First-principles data

At the r2SCAN molecular dynamics level, the recoil ejection of Si(NH2) from the surface of β-Si3N4(10-10) with 4.5 NH2 and 4.5 NH per nm² (kick along the outward normal to the group Si(NH2) as a whole, which has 3 Si-N bonds to the surface and whose Si lies 2.23 Å below the highest atom, 1.32 nm² cell at 0 K, one trajectory after a recoil of 18.95 eV) shows a magnetic moment enclosed by the atom-centred spheres of the Si(NH2) at a simulation time of 65.93 fs of 0.00 μ_B, a magnetic moment enclosed by the atom-centred spheres of the Si(NH2) at a simulation time of 79.98 fs of 0.12 μ_B and a magnetic moment enclosed by the atom-centred spheres of the Si(NH2) at a simulation time of 96.18 fs of 0.22 μ_B.